Task: estimate the r2SCAN molecular dynamics result for the recoil ejection of AlF from the surface of F/Al(111) at a coverage of 7.3 atoms/nm² (0.83 nm² cell, 0 K, one simulation of a 9.413 eV kick along the outward normal to the whole AlF unit, which is anchored by 3 Al-F bonds and whose Al sits 1.58 Å below the top atom).
Answer: magnetic moment within the AlF's atomic spheres (at 8.52 fs) 0.00 μB, magnetic moment within the AlF's atomic spheres (at 19.58 fs) 0.18 μB, magnetic moment within the AlF's atomic spheres (at 32.18 fs) 0.33 μB, magnetic moment within the AlF's atomic spheres (at 53.89 fs) 0.10 μB, magnetic moment within the AlF's atomic spheres (at 78.13 fs) 0.16 μB and magnetic moment within the AlF's atomic spheres (at 104.22 fs) 0.00 μB